Computed values

- Hf6SnBi2 in P-6: DFT (PBEsol) density of states N(E) averaged over approximately E<sub>F</sub> ± 0.4 eV 0.707 states/eV per atom, energy per atom referenced to the P-62m-ordered phase with 50% unlike pairs 28.98 meV/atom
- HfS<sub>8</sub>Sn<sub>2</sub>Ti in P2/m, on the lattice of TiVSn2S8: rev-vdW-DF2 density of states N(E) averaged over approximately E<sub>F</sub> ± 0.4 eV 0.203 states/eV per atom
- Al<sub>4</sub>Hf<sub>5</sub> in P6<sub>3</sub>/mcm: r2SCAN+D3(BJ)-ATM density of states N(E) averaged over approximately E<sub>F</sub> ± 0.4 eV 0.728 states/eV per atom
- AgAl<sub>4</sub>Co<sub>2</sub>Ir in C2/m, C2/m order: BEEF-vdW density of states N(E) averaged over approximately E<sub>F</sub> ± 0.4 eV 0.459 states/eV per atom